DFT results

* LuCuO2 (lutetium copper oxide) (space group R-3m), +1% biaxial strain in the (10-10) plane: r2SCAN wavenumber of the lowest-lying optical phonon at the Brillouin zone centre (negative if imaginary) 112.5 cm⁻¹
* HgP2 (mercury phosphide) (space group Pna2_1), -0.75% uniaxial strain along [001]: PET-OMat-S (machine-learned potential) total energy per atom referenced to zero strain 0.239 meV per atom, uniaxial tensile stress (negative in compression) -0.427 GPa